Calculated properties

HSE06 on r2SCAN geometries predicts that an In atom (neighbours O at 2.04, 2.04, 2.05 and 2.07 Å; nearest metal Zn at 3.21 Å; 3.02 Å from the defect) at an O vacancy (charge +1; the missing O was bonded to 2 In and 1 Ga; nearest metals In at 2.3 Å, In at 2.4 Å, Ga at 2.9 Å, In at 3.0 Å and Zn at 3.4 Å) in amorphous indium gallium zinc oxide with an atomic ratio of In:Ga:Zn = 2:3:1 (remark: a learned potential made the glass; it may ionize in a larger cell; this form is never the stable one in HSE06) has an integrated s spin density within the atom's PAW sphere of 0.006 electrons, a l = 1 projected spin population in the atom's PAW augmentation sphere of 0.000 electrons and an atomic d spin population ρd within the PAW radius of 0.000 electrons.

DFT (r2SCAN) gives Ti at the [1-10]-tilt Σ11 (113) symmetric grain boundary in fcc Cu (substitutional at Cu site, 1.18 solute atoms/nm²) a shortest Ti–Cu interatomic distance of 2.57 Å, a QTAIM (Bader) atomic charge of the Ti solute of 1.41 e and a change in grain boundary normal expansion with respect to the clean boundary of 0.06 Å.

rev-vdW-DF2 predicts that H2O(ads) on NiSi(111) with Ni/Si termination has a ΔZPE of adsorption of 0.08 eV, a sum of net atomic Bader charges over the adsorbate of -0.06 e, an adsorbate-induced work function change, one adsorbate per 1.16 nm² of -0.49 eV and an ω_max of the adsorbate (harmonic) of 3466 cm^-1.

r2SCAN+rVV10 gives the reaction Si2H6(g) → Si2H5* + H* (dissociative adsorption) at two neighbouring rebonded atoms at a step's foot (bare Si and bare Si) on clean Si(001)-(2×1) with rebonded SB steps (4.73 nm² surface cell) (remark: a structure isn't fully relaxed; the steps were kept buckled, though a level form with spins is lower in some methods) a change in the product's energy relative to the separated reactants on including ZPE of 0.06 eV.

PBE0-D3(BJ) gives the gas-phase reaction In(NEtMe)3 + NH3 → In(NH2)(NEtMe)2 + HNEtMe (remark: not checked against measurements) a ΔH_rxn at 298 K of -1.7 kJ/mol and a molar reaction entropy Δ_rS_m at 298 K and 1 bar of 46 J/(mol K).

DFT (r2SCAN) gives an O atom (neighbours Ga at 1.85 Å (which has 3 O), Ga at 1.87 Å (5 O), Ga at 1.99 Å (6 O); 2.9 Å from the defect) at an O vacancy holding one H (charge 0; as H on metal; the missing O was bonded to 3 Ga; nearest metals Ga at 1.6 Å, Ga at 1.8 Å, Ga at 2.0 Å, Ga at 3.2 Å and Ga at 3.4 Å) in Ga2O3 with an amorphous structure (remark: not checked against measurements; a learned potential made the glass; this form is never the stable one in HSE06) a ¹⁷O isotropic hyperfine coupling constant of -50.6 MHz, a principal value of A(¹⁷O) with the smallest magnitude of -37.9 MHz, a ¹⁷O HFC tensor principal value of intermediate magnitude of -38.0 MHz and a largest-magnitude principal value of the ¹⁷O hyperfine tensor of -76.0 MHz.

HISS gives V_O near the a-Al2O3/a-InGaZn4O7 interface (site with 2 Al and 2 Zn neighbors in amorphous Al2O3, 0.1 Å away from interface 1) (remark: one site in one model; a nearby site is lower; a lower state of another sort isn't counted; not converged with the cell's size; a lower structure may be missing; the same calculation in HSE06 missed its lab check) an effective Hubbard correlation energy U of the defect at charge +1 of -0.93 eV.

HSE06 on r2SCAN geometries gives an O atom (bonded to 1 In and 2 Zn; 2.65 Å from the defect) at an O vacancy (charge +2; the missing O was bonded to 2 In and 2 Zn; nearest metals In at 2.2 Å, Zn at 2.2 Å, Zn at 2.2 Å, In at 2.3 Å and Zn at 3.6 Å) in amorphous indium gallium zinc oxide with an atomic ratio of In:Ga:Zn = 5:1:6 (remark: such values missed their lab check; a learned potential made the glass; includes a lasting rearrangement of the glass) a ¹⁷O QCC (C_Q) of 4.58 MHz.

DFT (r2SCAN) predicts that Pd on Zr's site in ZrO2 (P42/nmc) has a Bader charge of the Pd atom in charge state -4 of 0.09 e.

r2SCAN+rVV10 predicts that the polar Pca2₁ phase of ZrO2 with 6.25 cat.% Ge ((001) film, -1% biaxial strain, Zr30Ge2O64 SQS cell, homogeneous polarization switching with polar and spacer layers interchanged) has an average anion displacement relative to the cations of 0.495 Å and a Z* of an anion averaged over its travel of -1.98 e.

PBE0-D3(BJ)/SMD//B3LYP-D4 gives the aqueous cleavage of the Si-O bond of C6H18O3Si3 (SMILES C[Si]1(C)O[Si](C)(C)[O:2][Si:1](C)(C)O1, between its mapped atoms) by acid hydrolysis with H3O⁺ (3 further explicit waters, etchant at 1 mol/L, associative path) (remark: this method missed its lab check; probably too high, as the hydronium must stay beside the bond) a G(reactant complex) − G(separated reactants) at 25 °C of 27.1 kJ/mol, a G(TS1) − G(separated reactants) for Si–O bond formation with H transfer at 25 °C of 93.7 kJ/mol, a free energy of intermediate 1 (adduct) at 25 °C with respect to the separated reactants of 87.6 kJ/mol, a G_rel of intermediate 2 (adduct, 25 °C, reference: reactants at infinite separation) of 85.9 kJ/mol, a ΔG(TS2, Si–O cleavage + H transfer) vs. separated reactants at 25 °C of 89.2 kJ/mol and a relative Gibbs energy of the post-reaction complex (25 °C, separated reactants as zero) of 38.5 kJ/mol.

HSE06-D3(BJ)//r2SCAN+rVV10 predicts that the reaction O-H* + SiMe3Cl + NMe3 → O-SiMe3* + NMe3·HCl (first ligand exchange) on α-cristobalite SiO2(101) with 4.9 single silanols per nm² (1.63 nm² cell) (remark: r2SCAN+rVV10 missed its lab check on barriers; a lower path may exist; the relay never takes the proton) has a transition-state energy relative to the adsorbed state of 1.21 eV, an apparent activation energy (TS relative to the separated reactants) of -0.35 eV and a reverse activation barrier measured from the adsorbed final state of 1.14 eV.